hybrid DFT (HSE06) gives a vacancy–Y defect pair (V_N–Y_Al) in wurtzite AlN (charge -1, spin 1, about Cs symmetry, nucleus: Al with 3 N at 1.90 to 1.95 Å, 2.85 Å from the atom with the most spin) (remark: the ground state is unsure) a ²⁷Al C_Q of 5.21 MHz, a quadrupolar asymmetry parameter η_Q of 0.14, a Voronoi spin population of the atom of 0.281 electrons, a PAW-sphere s spin population of the atom of 0.030 electrons, a p contribution to the site's PAW-sphere spin magnetisation of 0.052 electrons and a d-orbital spin population in the atom's PAW sphere of 0.014 electrons.